Calculated properties

1. protolysis transition state (TaBr5 + HN(CH3)2 → Ta(N(CH3)2)Br4 + HBr, gas phase), S = 0 pathway: ωB97X-D3(BJ) magnitude of the imaginary frequency 45 cm-1, total Hirshfeld charge on the first reactant's atoms -0.15 e
2. the transition state of the gas-phase protolysis Ta(CH3)3Cl2 + HBr → Ta(CH3)3BrCl + HCl, singlet path: ωB97X-D3(BJ) magnitude of the imaginary frequency 244 cm-1, total Hirshfeld charge on the first reactant's atoms 0.01 e
3. acid-hydrolysis transition state for the Al-O bond of AlF2(H2O)-OAl(OH)2(H2O) (Al2O3 cluster) with H3O⁺ in water, 3 further explicit waters, etchant at 1 mol/L, hydrolysis; at this point: Al-O breaks: B3LYP-D4/C-PCM magnitude of the imaginary frequency 38 cm-1
4. transition state of the gas-phase oxidative addition Ir(EtCp)(CO) + HCl → IrH(EtCp)Cl(CO), reaction in the triplet state: ωB97X-D3(BJ) magnitude of the imaginary frequency 242 cm-1, total Hirshfeld charge on the first reactant's atoms 0.27 e, net spin population on the first reactant's atoms 1.38